According to BEEF-vdW, Cr3In [Pm-3n] (remark: without LO-TO splitting) has a highest optical phonon frequency at Γ of 280 cm^-1.
According to DFT-PBEsol, La2MnCo3P4 [P-4m2] (remark: without LO-TO splitting) has a highest optical phonon frequency at Γ of 380 cm^-1.
According to DFT-r2SCAN, higher manganese silicide Mn4Si7 (under uniaxial strain of -0.8% in the [001] direction) (remark: without LO-TO splitting) has a highest optical phonon frequency at Γ of 551 cm^-1.
According to SevenNet-0 (machine-learned potential), Ir1 Pd1 [I4_1/amd] (remark: without LO-TO splitting) has a highest optical phonon frequency at Γ of 173 cm^-1.
At the MACE-MPA-0 (machine-learned potential) level, Cd1 Ge1 O4 Zn1 [P2/m] (remark: without LO-TO splitting) shows a highest optical phonon frequency at Γ of 625 cm^-1.
According to DFT-PBEsol, Co7 Mn1 [P-6m2] (remark: doubtful; without LO-TO splitting) has a highest optical phonon frequency at Γ of 315 cm^-1.
According to DFT-PBEsol, O8 Sb1 Ti3 Zn2 [R-3m] (remark: without LO-TO splitting) has a highest optical phonon frequency at Γ of 604 cm^-1.
At the PET-MAD-S 1.6 (machine-learned potential) level, Cu1 La2 Pd2 [C2/m] (remark: without LO-TO splitting) shows a highest optical phonon frequency at Γ of 185 cm^-1.